DFT results

According to SevenNet-l3i5 (machine-learned potential), vanadium substituting for phosphorus (site 1 of 5) in BeP₂ (C2/c) (1 in 16) has a substitutional energy of 2.50 eV.
At the PBEsol level, a neutral Cs vacancy in CsGaSe2 (C2) (32-atom cell) shows a total spin moment per cell of 0.964 Bohr magnetons and a largest atomic spin magnetic moment of 0.072 Bohr magnetons.
At the PBEsol level, AgZn₄(001) (Immm) (13.6 Å film) shows an electronic density of states near the Fermi level (within about 0.2 eV) of 0.311 states/eV per atom.
At the HSE06 level, neutral Vac_As in Sc₂AsSe (P4/mmm) (32-atom cell) shows an electronic density of states near the Fermi level (within about 0.4 eV) of 0.359 states/eV per atom.
At the HSE06 level, YFeF₆(100) (C2/m) (5.2 Å film) shows a calculated bandgap energy of 4.51 eV.
At the HSE06 level, the (001) surface of HfB12 (Fm-3m) (11.0 Å film) shows an electron work function of 5.26 eV.
According to r²SCAN+SOC, neutral Vac_Al (site 2 of 5) in ZnGa₃Al₁₂ (P4/mmm) (32-atom cell, from the pure elements) (remark: doubtful) has a formation energy of 0.11 eV.
According to PET-OMat-S+D3(BJ) (machine-learned potential), Cu₂SiTe₃(010) (Fdd2) (12.5 Å film) has a surface formation energy of 0.55 J m-2.
According to r²SCAN+D3(BJ), BiBr₃ (P2₁/c) has an average layer-to-layer distance of 6.434 Å.
At the optPBE-vdW level, SrAuAs(112̄0) (P6̄m2) (6.7 Å film) (remark: doubtful: it includes the strain energy of another functional's geometry) shows a surface formation energy of 0.84 J m-2.
According to r2SCAN, a neutral Pd-on-La antisite in La3IrPd2Sn3 (P-62m) (27-atom cell) has a mean outward displacement of first-shell atoms from the defect site of -0.016 Å and a maximum host-atom displacement Δr_max of 0.124 Å.
At the LDA level, Hf₂ZrSe₄Te₂ (Cm) (remark: doubtful: it includes the strain energy of another functional's geometry) shows an E_f of -1.18 eV atom⁻¹.